Simulation summary

- PtSn4-type IrSn4: rev-vdW-DF2 (remark: doubtful) density of states within about 0.2 eV of the Fermi level 0.444 states/eV per atom
- zinc-blende BP (F-43m), (110) surface, 20.8 Å film: PET-OMAD-S+D3(BJ) (machine-learned potential) surface energy 2.71 J/m2
- HfMoN2O2 (#12): LAK (remark: doubtful: it includes the strain energy of another functional's geometry) formation energy -1.85 eV/atom
- SrCaRu2O6 (I-42m): rVV10 net magnetic moment 0.38 μB/atom